Calculated properties

Crystal & System & Theory & Relaxation volume (charge 0) [Å³] & Slope of the formation energy with tensile biaxial strain in the (001) plane (charge 0) [meV/%] & Slope of the formation energy with tensile strain under uniaxial stress along [110] (charge 0, minimum over orientations) [meV/%] & Slope of the formation energy with tensile strain under uniaxial stress along [110] (charge 0, maximum over orientations) [meV/%] \\
\hline
Si & complex formed by interstitial Na and a substitutional In dopant, minimum-energy configuration at every charge state & DD-r2SCAN & 24.6 & -193 & -98 & -82 \\